SiMe3(NHSiMe3) adsorbed on amorphous SiO2 with 4.1 OH per nm², molecular adsorbate, areal density 0.69 nm⁻² by rev-vdW-DF2//r2SCAN+rVV10 (remark: the same calculation in r2SCAN+rVV10 missed its lab check; one small patch, and a learned potential made the glass; the surface is metastable, as it has a lower form) → adsorption energy (negative if bound) -0.97 eV
InGaZnO₄ in the amorphous phase, Ga atom (bonded to 4 O; 2.90 Å from the defect) at an O vacancy holding one H (charge +1; as H on metal; the missing O was bonded to 2 Ga and 1 Zn; nearest metals Ga at 1.8 Å, Zn at 1.8 Å, Ga at 2.9 Å, Zn at 3.8 Å and Ga at 3.9 Å) by r²SCAN (remark: not checked against measurements; a learned potential made the glass; without the cell's charged background, about 0.2 eV higher per unit of positive charge; with the core hole its sign may differ) → initial-state Ga 1s binding-energy shift (relative to its element's mean in the defect-free film) 0.34 eV, initial-state Ga 1s binding-energy shift (relative to the same atom without the defect) 0.42 eV